Calculated properties

| Formula | Symmetry | Theory | Remark | Formation energy [eV/atom] |
|---|---|---|---|---|
| LiGaSe2 | I-42d, #122 | r2SCAN-L | doubtful: it includes the strain energy of another functional's geometry | -1.01 |